Calculated properties

* TaN [#221], using the WN cell parameters: hybrid DFT (HSE06) computed band gap 0.00 eV; vs experiment: unstrained TaN (ε, hexagonal, P-62m): band gap 0 eV (a metal, no gap)
* AgCdPO4 [#82]: optB88-vdW mean electron effective mass 0.38 m_e
* ScCu2YO4 [#164]: DD-RSH-CAM computed smallest direct gap 4.919 eV
* KVCl6 [#216]: hybrid DFT (HSE06) formation energy -1.31 eV/atom